Sb_n cluster (n = 3) adsorbed on a 1T-phase SnS2 monolayer, lowest heaped or upright form by r²SCAN+rVV10 => d_min(Sb-Sb) in the cluster 2.69 Å, d_min to surface S 2.47 Å, total Bader charge of the cluster 0.69 e, μ_spin(cluster), Hirshfeld 0.0 Bohr magnetons, adhesion energy of the cluster to the support, without cluster relaxation energy (positive = attractive) 1.30 eV